{"compound": "CaHgGa2Br8", "space_group": "R-3", "method": "r2SCAN+rVV10 shifted to the HSE06 gap", "onset of direct absorption at 1 per μm [eV]": 3.03, "calculated onset above band gap [eV]": 0.15, "onset of direct absorption at 10 per μm [eV]": 4.91, "direct absorption at 589 nm [per μm]": 0.00, "efficiency of an ideal solar cell 0.5 μm thick by direct absorption [%]": 2.7}
{"compound": "monoclinic (ClF2)(AsF6)", "space_group": "C2/c", "method": "r2SCAN+rVV10 shifted to the HSE06 gap", "onset of direct absorption at 1 per μm [eV]": 5.87, "calculated onset above band gap [eV]": 0.16, "onset of direct absorption at 10 per μm [eV]": 6.44, "direct absorption at 589 nm [per μm]": 0.00, "efficiency of an ideal solar cell 0.5 μm thick by direct absorption [%]": 0.0}
{"compound": "monoclinic SrSnI4", "space_group": "C2/m", "method": "r2SCAN+rVV10 shifted to the HSE06 gap", "onset of direct absorption at 1 per μm [eV]": 3.03, "calculated onset above band gap [eV]": 0.19, "onset of direct absorption at 10 per μm [eV]": 3.52, "direct absorption at 589 nm [per μm]": 0.00, "efficiency of an ideal solar cell 0.5 μm thick by direct absorption [%]": 4.1}
{"compound": "triclinic BaSrGdNbO6", "space_group": "P-1", "method": "r2SCAN shifted to the HSE06 gap", "onset of direct absorption at 1 per μm [eV]": 4.76, "calculated onset above band gap [eV]": 0.14, "onset of direct absorption at 10 per μm [eV]": 5.29, "direct absorption at 589 nm [per μm]": 0.00, "efficiency of an ideal solar cell 0.5 μm thick by direct absorption [%]": 0.0}
{"compound": "monoclinic LiAlP2Se6", "space_group": "C2", "method": "r2SCAN+rVV10 shifted to the HSE06 gap", "onset of direct absorption at 1 per μm [eV]": 3.09, "calculated onset above band gap [eV]": 0.24, "onset of direct absorption at 10 per μm [eV]": 3.36, "direct absorption at 589 nm [per μm]": 0.00, "efficiency of an ideal solar cell 0.5 μm thick by direct absorption [%]": 4.0}
{"compound": "Ba5Gd8Co4O21", "space_group": "I4/m", "method": "r2SCAN+U shifted to the HSE06 gap", "onset of direct absorption at 1 per μm [eV]": 3.97, "calculated onset above band gap [eV]": 0.33, "onset of direct absorption at 10 per μm [eV]": 5.16, "direct absorption at 589 nm [per μm]": 0.00, "efficiency of an ideal solar cell 0.5 μm thick by direct absorption [%]": 0.1}
{"compound": "trigonal Cs2LiRhBr6", "space_group": "P-3m1", "method": "r2SCAN+rVV10 shifted to the HSE06 gap", "onset of direct absorption at 1 per μm [eV]": 3.11, "calculated onset above band gap [eV]": 0.20, "onset of direct absorption at 10 per μm [eV]": 3.85, "direct absorption at 589 nm [per μm]": 0.00, "efficiency of an ideal solar cell 0.5 μm thick by direct absorption [%]": 3.5}
{"compound": "rhombohedral Rb3Tl3PbCl8", "space_group": "R-3m", "method": "r2SCAN shifted to the HSE06 gap+SOC", "onset of direct absorption at 1 per μm [eV]": 4.29, "calculated onset above band gap [eV]": 0.13, "onset of direct absorption at 10 per μm [eV]": 4.50, "direct absorption at 589 nm [per μm]": 0.00, "efficiency of an ideal solar cell 0.5 μm thick by direct absorption [%]": 0.0}
{"compound": "monoclinic ordered Sr0.2Ca0.8S", "space_group": "C2/m", "method": "r2SCAN shifted to the HSE06 gap", "onset of direct absorption at 1 per μm [eV]": 4.16, "calculated onset above band gap [eV]": 0.75, "onset of direct absorption at 10 per μm [eV]": 4.28, "direct absorption at 589 nm [per μm]": 0.00, "efficiency of an ideal solar cell 0.5 μm thick by direct absorption [%]": 0.0}
{"compound": "trigonal NaCaPuF6", "space_group": "P3", "method": "r2SCAN shifted to the HSE06 gap", "onset of direct absorption at 1 per μm [eV]": 3.64, "calculated onset above band gap [eV]": 0.02, "onset of direct absorption at 10 per μm [eV]": 7.77, "direct absorption at 589 nm [per μm]": 0.00, "efficiency of an ideal solar cell 0.5 μm thick by direct absorption [%]": 0.4}
{"compound": "monoclinic MgVF6", "space_group": "C2/m", "method": "r2SCAN+U shifted to the HSE06 gap", "onset of direct absorption at 1 per μm [eV]": 3.34, "calculated onset above band gap [eV]": 0.04, "onset of direct absorption at 10 per μm [eV]": 6.20, "direct absorption at 589 nm [per μm]": 0.00, "efficiency of an ideal solar cell 0.5 μm thick by direct absorption [%]": 1.0}
{"compound": "RbTlCu2I4", "space_group": "I222", "method": "r2SCAN+rVV10 shifted to the HSE06 gap", "onset of direct absorption at 1 per μm [eV]": 3.75, "calculated onset above band gap [eV]": 0.08, "onset of direct absorption at 10 per μm [eV]": 3.78, "direct absorption at 589 nm [per μm]": 0.00, "efficiency of an ideal solar cell 0.5 μm thick by direct absorption [%]": 0.4}
{"compound": "orthorhombic CaAlO(BO3)", "space_group": "Ccc2", "method": "r2SCAN shifted to the HSE06 gap", "onset of direct absorption at 1 per μm [eV]": 7.00, "calculated onset above band gap [eV]": 0.41, "onset of direct absorption at 10 per μm [eV]": 8.24, "direct absorption at 589 nm [per μm]": 0.00, "efficiency of an ideal solar cell 0.5 μm thick by direct absorption [%]": 0.0}
{"compound": "triclinic Ce2Te4O11Cl2", "space_group": "P-1", "method": "r2SCAN shifted to the HSE06 gap", "onset of direct absorption at 1 per μm [eV]": 3.03, "calculated onset above band gap [eV]": 0.23, "onset of direct absorption at 10 per μm [eV]": 3.25, "direct absorption at 589 nm [per μm]": 0.00, "efficiency of an ideal solar cell 0.5 μm thick by direct absorption [%]": 4.2}
{"compound": "RbPa(PO4)2", "space_group": "P-3", "method": "r2SCAN shifted to the HSE06 gap", "onset of direct absorption at 1 per μm [eV]": 4.97, "calculated onset above band gap [eV]": 0.48, "onset of direct absorption at 10 per μm [eV]": 5.06, "direct absorption at 589 nm [per μm]": 0.00, "efficiency of an ideal solar cell 0.5 μm thick by direct absorption [%]": 0.0}
{"compound": "Cd2I3Br", "space_group": "Pmm2", "method": "r2SCAN+rVV10 shifted to the HSE06 gap", "onset of direct absorption at 1 per μm [eV]": 3.16, "calculated onset above band gap [eV]": 0.15, "onset of direct absorption at 10 per μm [eV]": 4.18, "direct absorption at 589 nm [per μm]": 0.00, "efficiency of an ideal solar cell 0.5 μm thick by direct absorption [%]": 3.2}